Calculated properties

r²SCAN ΔSCF on r²SCAN+rVV10 geometries run on Ir(111), with a quarter layer of O in fcc hollows (2×2), surface Ir atom (bonded to O and 9 Ir, and to C of the adsorbate; 1.0 Å below the adsorbate-free surface's top heavy atom) beside the adsorbed product of the step Ru(EtCp)2 → Ru(EtCp)* + EtCp*, coverage 0.98 per nm² (remark: its lab check passed, but had no case like this; the product may have lower forms) finished: binding energy of the Ir 4f7/2 photoemission line (zero at the Fermi level, calibrated using one measured line) = 60.77 eV, Ir 4f7/2 chemical shift referenced to the substrate's own Ir 4f7/2 line = -0.04 eV, initial-state component of the Ir 4f7/2 binding energy shift with respect to the substrate line = -0.15 eV, screening component of the substrate-referenced iridium 4f7/2 binding-energy shift = 0.11 eV